DFT results

compound & case & functional & remark & result \\
\hline
amorphous In-Ga-Zn-O (In:Ga:Zn = 1:3:6) & O atom (of a hydroxyl; neighbours Zn at 1.98 Å (which has 4 O), Zn at 2.05 Å (4 O), Zn at 2.08 Å (4 O); H at 0.997 Å; 1.0 Å from the defect) at interstitial H (charge +1; as a hydroxyl; nearest metals Zn at 2.4 Å, Zn at 2.4 Å, Zn at 2.5 Å, Ga at 2.6 Å and Zn at 2.6 Å), 1 eV broadening applied, energy calibrant: measured ZnO peak & LAK with a full core hole on r2SCAN geometries & such values missed their lab check; a learned potential made the glass & X-ray absorption onset E$_{onset}$ at the O K edge (0.25 Mb criterion) 533.88 eV; E$_{centroid}$ (O K-edge XAS, 528–548 eV) 539.83 eV; 1st peak energy in O K-XANES (of 3 peaks) 536.0 eV; O K-edge absorption peak energy (2nd of 3 peaks) 538.8 eV; energy of the 3rd of 3 peaks in the O K-edge XAS spectrum 546.9 eV \\
a-InGaZnO$_{4}$ (low density, 5.53 g/cc) & O atom (neighbours Ga at 1.79 Å (which has 4 O), Ga at 1.85 Å (5 O), Zn at 1.98 Å (4 O)), defect-free, melt-quenched sample 8, broadened by 1 eV, energy scale aligned to the experimental peak of ZnO & LAK with a full core hole on r2SCAN geometries & such values missed their lab check; a learned potential made the glass & X-ray absorption onset E$_{onset}$ at the O K edge (0.25 Mb criterion) 532.67 eV; E$_{centroid}$ (O K-edge XAS, 528–548 eV) 538.78 eV; 1st peak energy in O K-XANES (of 4 peaks) 534.6 eV; O K-edge absorption peak energy (2nd of 4 peaks) 535.9 eV; energy of the 3rd of 4 peaks in the O K-edge XAS spectrum 537.2 eV; energy position of peak 4 of 4 in the O K-edge X-ray absorption near-edge structure 544.1 eV \\
amorphous gallium zinc oxide with an atomic Ga:Zn ratio of 1:1 & O atom (neighbours Ga at 1.81 Å (which has 4 O), Zn at 1.91 Å (4 O), Zn at 1.96 Å (4 O); 2.28 Å from the defect) at an O vacancy (charge +2; the missing O was bonded to 2 Ga and 1 Zn; nearest metals Ga at 2.0 Å, Ga at 2.1 Å, Zn at 2.1 Å, Ga at 2.2 Å and Ga at 3.2 Å), 1 eV broadening applied, energy calibrant: measured ZnO peak & r2SCAN with a full core hole & such values missed their lab check; a learned potential made the glass; includes a lasting rearrangement of the glass & X-ray absorption onset E$_{onset}$ at the O K edge (0.25 Mb criterion) 531.99 eV; E$_{centroid}$ (O K-edge XAS, 528–548 eV) 538.67 eV; 1st peak energy in O K-XANES (of 2 peaks) 535.9 eV; O K-edge absorption peak energy (2nd of 2 peaks) 542.7 eV \\
amorphous In-Ga oxide (In:Ga = 3:1) & O atom (neighbours Ga at 1.93 Å (which has 6 O), Ga at 1.98 Å (5 O), In at 2.24 Å (6 O), In at 2.27 Å (6 O)), defect-free, quenched sample 8, 1 eV broadening, energy scale calibrated to ZnO's measured peak & r2SCAN with a full core hole & such values missed their lab check; a learned potential made the glass & X-ray absorption onset E$_{onset}$ at the O K edge (0.25 Mb criterion) 532.46 eV; E$_{centroid}$ (O K-edge XAS, 528–548 eV) 538.88 eV; 1st peak energy in O K-XANES (of 3 peaks) 534.4 eV; O K-edge absorption peak energy (2nd of 3 peaks) 539.3 eV; energy of the 3rd of 3 peaks in the O K-edge XAS spectrum 541.0 eV \\
amorphous In-Zn oxide (In:Zn = 1:5) & O atom (neighbours Zn at 1.89 Å (which has 4 O), Zn at 1.96 Å (4 O), Zn at 2.00 Å (5 O), Zn at 2.18 Å (5 O)), defect-free, quenched sample 4, 1 eV broadening, energy scale calibrated to ZnO's measured peak & r2SCAN with a full core hole & such values missed their lab check; a learned potential made the glass & X-ray absorption onset E$_{onset}$ at the O K edge (0.25 Mb criterion) 531.99 eV; E$_{centroid}$ (O K-edge XAS, 528–548 eV) 538.58 eV; 1st peak energy in O K-XANES (of 3 peaks) 535.4 eV; O K-edge absorption peak energy (2nd of 3 peaks) 538.4 eV; energy of the 3rd of 3 peaks in the O K-edge XAS spectrum 543.9 eV \\
amorphous gallium zinc oxide with an atomic Ga:Zn ratio of 2:1 & O atom (neighbours Ga at 1.87 Å (which has 4 O), Ga at 1.94 Å (4 O), Zn at 2.06 Å (3 O), Zn at 2.07 Å (5 O); 3.0 Å from the defect) at an O vacancy (charge 0; the missing O was bonded to 2 Ga and 1 Zn; nearest metals Zn at 1.3 Å, Ga at 1.6 Å, Ga at 2.8 Å, Ga at 3.2 Å and Ga at 3.5 Å), 1 eV broadening applied, energy calibrant: measured ZnO peak & LAK with a full core hole on r2SCAN geometries & such values missed their lab check; a learned potential made the glass; includes a lasting rearrangement of the glass & X-ray absorption onset E$_{onset}$ at the O K edge (0.25 Mb criterion) 532.72 eV; E$_{centroid}$ (O K-edge XAS, 528–548 eV) 538.86 eV; 1st peak energy in O K-XANES (of 2 peaks) 535.3 eV; O K-edge absorption peak energy (2nd of 2 peaks) 541.2 eV \\
amorphous indium zinc oxide with an atomic In:Zn ratio of 1:2 & O atom (neighbours Zn at 1.83 Å (which has 4 O), Zn at 1.89 Å (4 O), Zn at 1.95 Å (4 O), Zn at 2.13 Å (5 O)), defect-free, melt-quenched sample 6, broadened by 1 eV, energy scale aligned to the experimental peak of ZnO & LAK with a full core hole on r2SCAN geometries & such values missed their lab check; a learned potential made the glass & X-ray absorption onset E$_{onset}$ at the O K edge (0.25 Mb criterion) 532.02 eV; E$_{centroid}$ (O K-edge XAS, 528–548 eV) 538.75 eV; 1st peak energy in O K-XANES (of 4 peaks) 534.8 eV; O K-edge absorption peak energy (2nd of 4 peaks) 536.9 eV; energy of the 3rd of 4 peaks in the O K-edge XAS spectrum 542.8 eV; energy position of peak 4 of 4 in the O K-edge X-ray absorption near-edge structure 545.5 eV \\